- CsCl-type TiCo, (110) biaxial strain, ε∥ = +3%, ε⊥ = 0: MEAM (force field) (remark: without LO-TO splitting) maximum zone-center phonon frequency (no LO-TO splitting) 307 cm-1
- Au3Ga2 (P-3m1): PBEsol (remark: without LO-TO splitting) maximum zone-center phonon frequency (no LO-TO splitting) 174 cm-1
- ScZn3AlO6 (R3m): MACE-MPA-0 (machine-learned potential) c44 43.36 GPa, isotropic Poisson ratio (VRH) 0.342, longitudinal wave speed cL in a polycrystal 7.005 km/s, polycrystalline transverse sound velocity 3.431 km/s, elastic-constant Debye temperature TD 506.5 K
- La2HfZrO7 (Cm): r2SCAN+D3(BJ)-ATM theoretical lowest direct bandgap 4.725 eV
- YSi2TaSe8 (I-4m2): r2SCAN directionally averaged hole effective mass (harmonic mean) 0.896 m₀
- wurtzite AlAs: evGW@r2SCAN theoretical lowest direct bandgap 2.976 eV; vs experiment: AlAs (F-43m): smallest direct gap = 3.02 eV (298 K, at zone centre)
- Hf2S (P6_3/mmc), +2.4% biaxial strain parallel to (10-10): mBEEF atomic volume 19.4 Å3/atom
- ScZrW4 (F-43m): r2SCAN density of states N(E) averaged over approximately EF ± 0.2 eV 0.663 states/eV per atom, orientationally averaged unscreened plasma frequency 3.925 eV, (ρλ)_avg over directions 16.64 10⁻¹⁶ Ω m²
- TiNbMoCu (F-43m), +1% biaxial strain in the (001) plane, other dimensions held: r2SCAN theoretical electronic band gap 0.00 eV
- BaMgS2O8 (P-3m1): MACE-MPA-0 (machine-learned potential) GH 29.25 GPa, isotropic Young's modulus in the Voigt–Reuss–Hill (VRH) scheme 74.65 GPa, c11 110.8 GPa, c12 54.02 GPa, c13 28.40 GPa, c33 75.37 GPa
- YBi3O4Se2 (Amm2): r2SCAN static k value 96.3
- HfNb2N (P4/nmm): HSE06 (remark: without LO-TO splitting) maximum zone-center phonon frequency (no LO-TO splitting) 545 cm-1